Cleavage fracture on a (111) plane decorated with Ru_Rh substitutional defects in metallic rhodium (Rh) (Fm-3m) (4.0 Ru per nm² or 1 per 4 primitive cells of the plane, neutral cell, cut between atomic planes 2.19 Å apart) was studied in r²SCAN (remark: may be of another magnetic state; r2SCAN probably overstates the clean faces' magnetism), where its unrelaxed cleavage energy at full separation equals 4.791 J m-2.